DFT results

Formula, Space group, Functional, Result
SrCa2O3, P-3m1, r2SCAN, work of adhesion to Ag(111) by r2SCAN 0.41 J/m²; energy of the interface with Ag(111) by r2SCAN 1.19 J/m²; wetting ratio with Ag(111) by r2SCAN 0.23
ilmenite-type zinc metatitanate, R-3, r2SCAN, work of adhesion to Ag(111) by r2SCAN 0.69 J/m²; energy of the interface with Ag(111) by r2SCAN 0.95 J/m²; wetting ratio with Ag(111) by r2SCAN 0.38
ZnSc2O4, Pnma, r2SCAN, work of adhesion to Ag(111) by r2SCAN 0.52 J/m²
BaTa2Nb2O6, P4/mmm, r2SCAN, work of adhesion to Ag(111) by r2SCAN 0.81 J/m²; wetting ratio with Ag(111) by r2SCAN 0.45